Calculated properties

PBEsol run on Cu in Fm-3m, #225, nitrogen interstitial at the 60-degree dislocation with a 1/2⟨110⟩ Burgers vector, Burgers vector b = 1/2⟨110⟩, ξ = ⟨110⟩, glide on (111), linear defect density of 1 per 7.6 Å finished: shortest bond length of N at the dislocation core = 1.9 Å, Löwdin charge on N at the dislocation core = -1.28 e, lowest-energy site to core center distance = 3.3 Å, percentage excess in Voronoi volume at its preferred site in the pristine core = 4.4 %
r2SCAN run on SiC in P6_3mc, #186, N_C at the C core of the basal-plane 30° Shockley partial dislocation, 4H polytype, Burgers vector 1/3⟨1-100⟩, line along ⟨11-20⟩, glide plane (0001), core structure: glide set, with its core atoms paired along the line, one defect per 12.3 Å of line finished: dNN(N) at the dislocation core, q = 0 = 1.74 Å, Löwdin atomic charge of N at the dislocation core (defect charge state 0) = -0.98 e, Hirshfeld magnetic moment of N at the dislocation core in charge state 0 = 0.02 Bohr magnetons, separation between the most favourable binding site and the centre of the dislocation core in charge state 0 = 0.5 Å, Voronoi excess volume, before segregation, of its most favourable core site at charge 0 = -4.3 %
r2SCAN run on Si in Fd-3m, #227, N substituting for Si at the Lomer dislocation, Burgers vector 1/2⟨110⟩, line along ⟨110⟩, glide plane (001), core structure: 5/7 ring, one defect per 15.4 Å of line (remark: the crystal between the cell's cores is strongly sheared) finished: dNN(N), bulk, q = 0 = 1.84 Å, Löwdin charge of N in the bulk, charge state 0 = -0.86 e, Hirshfeld moment on the N atom in the bulk crystal (q = 0) = 0.07 Bohr magnetons, bulk defect relaxation volume (q = 0) = -18.7 Å^3
r2SCAN run on ZnO in P6_3mc, #186, N substituting for O at a c-type threading screw dislocation (TSD), b = [0001], line direction [0001], lowest-energy core found, one defect every 10.4 Å along the line finished: dNN(N), bulk, q = 0 = 1.95 Å, Löwdin charge of N in the bulk, charge state 0 = -1.40 e, Hirshfeld moment on the N atom in the bulk crystal (q = 0) = 0.48 Bohr magnetons, bulk defect relaxation volume (q = 0) = 0.2 Å^3
r2SCAN run on GaAs in F-43m, #216, N substituting for As at the As-core Lomer edge dislocation, Burgers vector 1/2⟨110⟩, line along ⟨110⟩, glide plane (001), core structure: 5/7 ring, one defect per 16.0 Å of line (remark: the crystal between the cell's cores is strongly sheared) finished: dNN(N), bulk, q = 0 = 2.07 Å, Löwdin charge of N in the bulk, charge state 0 = -0.71 e, bulk defect relaxation volume (q = 0) = -29.3 Å^3
PBEsol run on Mo in Im-3m, #229, interstitial nitrogen atom at the 71° 1/2⟨111⟩ dislocation (mixed character), Burgers vector b = 1/2⟨111⟩, ξ = ⟨111⟩, glide on (110), linear defect density of 1 per 8.1 Å finished: nearest-neighbor distance of N in the bulk = 1.93 Å, q_Löwdin(N), bulk = -0.64 e